hexagonal lanthana [P3̄m1], Cu_La, charge +1, spin 1/2, about C1 symmetry, nucleus: La with 7 O at 2.33 to 2.78 Å, 2.78 Å from the atom with the most spin / HSE06 (remark: a lower, rearranged state exists; the isotropic part lacks core polarization) / principal ¹³⁹La hyperfine coupling of smallest magnitude -10.7 MHz / lanthanum-139 principal hyperfine constant A2 (second largest in magnitude) -11.9 MHz / largest-magnitude principal value of the ¹³⁹La hyperfine tensor -14.4 MHz